Simulation summary

At the ωB97X-D3(BJ) level, the insertion reaction SiH2I2 + GeH2 → GeH3SiHI2 in the gas phase shows a Δ_rS(298 K, 1 bar) of -148.2 J/(mol K) and a ΔZPE of reaction of 12.1 kJ mol⁻¹.
At the ωB97X-D3(BJ) level, the gas-phase reaction Hf(N(CH3)2)3Cp + cyclo[NHSiH2NHSiH2] → Hf(NHSiH2NHSiH2N(CH3)2)(N(CH3)2)2Cp (second reactant: a molecular model of a silazane ring of two Si; surface modeled: silicon nitride) (remark: a structure keeps a stray imaginary mode) shows a Δ_rS(298 K, 1 bar) of -188.8 J/(mol K) and a ΔZPE of reaction of 8.9 kJ mol⁻¹.
At the ωB97X-D3(BJ) level, the gas-phase reaction WF6 + SiCl(OSiH3)3 → WClF5 + SiF(OSiH3)3 (second reactant: a molecular model of a chloride; surface modeled: silica) shows a Δ_rS(298 K, 1 bar) of 5.3 J/(mol K).
According to ωB97X-D3(BJ), the gas-phase ligand exchange Ru(acac)2(CO)2 + AlH3 → RuH(acac)(CO)2 + AlH2(acac) (acac: acetylacetonate) has a Δ_rS(298 K, 1 bar) of 37.2 J/(mol K) and a ΔZPE of reaction of 9.6 kJ mol⁻¹.
At the ωB97X-D3(BJ) level, the gas-phase ligand-transfer reaction leading from TaI5 + Al(N(CH3)2)3 to Ta(N(CH3)2)I4 + Al(N(CH3)2)2I shows a Δ_rS(298 K, 1 bar) of 31.1 J/(mol K) and a ΔZPE of reaction of 1.6 kJ mol⁻¹.
According to ωB97X-D3(BJ), the gas-phase protolysis RuCl2(CO)3 + N2H4 → Ru(NH2NH)Cl(CO)3 + HCl has a Δ_rS(298 K, 1 bar) of -37.3 J/(mol K) and a ΔZPE of reaction of -6.5 kJ mol⁻¹.
At the ωB97X-D3(BJ) level, the gas-phase protolysis SiH2I2 + (CH3)2NNH2 → SiH2INHN(CH3)2 + HI shows a Δ_rS(298 K, 1 bar) of -22.5 J/(mol K) and a ΔZPE of reaction of -13.7 kJ mol⁻¹.
According to ωB97X-D3(BJ), the gas-phase protolysis Al(CH3CH(CH3)O)(CH3)Cl + HCl → Al(CH3CH(CH3)O)Cl2 + CH4 has a Δ_rS(298 K, 1 bar) of -12.1 J/(mol K) and a ΔZPE of reaction of 10.0 kJ mol⁻¹.
According to ωB97X-D3(BJ), the gas-phase abstraction Cu(P(CH3)3)Cp + Cl → Cu(P(CH2)(CH3)2)Cp + HCl has a Δ_rS(298 K, 1 bar) of 36.9 J/(mol K) and a ΔZPE of reaction of -19.1 kJ mol⁻¹.
According to PBE0-D3(BJ), the gas-phase reaction LaCp2(NEtMe) → LaCp2 + NEtMe (remark: not checked against measurements) has a ΔS_rxn at 298 K and 1 bar of 200 J/(mol K).
At the ωB97X-D3(BJ) level, the gas-phase protolysis Ni(Me-amd)2 + HCOOH → Ni(Me-amd)(HCOO) + HMe-amd (HMe-amd: N,N'-dimethylacetamidine, Me-amd: N,N'-dimethylacetamidinate) (remark: spin-contaminated) shows a Δ_rS(298 K, 1 bar) of 20.8 J/(mol K) and a ΔZPE of reaction of 2.5 kJ mol⁻¹.
According to ωB97X-D3(BJ), the gas-phase proton-transfer reaction Al(C2H5)3 + CH3SH → Al(C2H5)2(CH3S) + C2H6 has a Δ_rS(298 K, 1 bar) of -11.7 J/(mol K) and a ΔZPE of reaction of 10.3 kJ mol⁻¹.